At the HSE06 level, Si on O's site in beta-Ga2O3 (space group C2/m) (threefold (two tetrahedral Ga neighbors) O site, neutral, Si relaxed off the site) shows an on-site IFC of Si (softest axis) of 20.9 eV/Å², an intermediate principal on-site spring constant k$_{mid}$ of silicon of 22.9 eV/Å² and an on-site spring constant k$_{max}$ of silicon in the direction of greatest stiffness of 26.4 eV/Å².